rVV10 gives TaSn<sub>2</sub>Se<sub>6</sub> (space group C2/m) a formation energy of -0.42 eV atom⁻¹.
SevenNet-l3i5 (machine-learned potential) predicts that Rb<sub>5</sub>CuBiP (space group R3m) has a formation energy of -0.25 eV atom⁻¹.
DFT (PBEsol) gives Mg<sub>2</sub>Cd<sub>3</sub>AuCu<sub>2</sub> (space group C222) a formation energy of -0.11 eV atom⁻¹.
DFT (PBEsol) predicts that WTi<sub>2</sub>Mo<sub>2</sub>C<sub>5</sub> (space group R3m) has a formation energy of -0.35 eV atom⁻¹.
HSE06 hybrid DFT gives LaNbP<sub>2</sub> (space group R-3m) (remark: doubtful: it includes the strain energy of another functional's geometry) a formation energy of -1.23 eV atom⁻¹.
DFT (PBEsol) gives MgZr<sub>4</sub>N<sub>5</sub> (space group Immm) a formation energy of -1.77 eV atom⁻¹.
DFT-LDA predicts that Fe<sub>2</sub>Ni<sub>9</sub>As (space group P4/mmm) (remark: doubtful: it includes the strain energy of another functional's geometry) has a formation energy of -0.11 eV atom⁻¹.
HSE06 hybrid DFT gives Pd4Ag2ZnCd (space group P4/mmm) a formation energy of -0.41 eV atom⁻¹.
MACE-MPA-0 (machine-learned potential) predicts that Ba2SnTiO6 (space group P4/mmm) (started as P4/mmm) has a formation energy of -2.77 eV atom⁻¹.
DFT (PBEsol) predicts that MgZn6Se5Te2 (space group R3m) has a formation energy of -0.61 eV atom⁻¹.
PET-OMat-S (machine-learned potential) predicts that LiCu<sub>2</sub>InTiSe<sub>4</sub> (space group P-42m) has a formation energy of -0.66 eV atom⁻¹.
DFT (PBEsol) gives Z-phase TaCrN a formation energy of -0.91 eV atom⁻¹.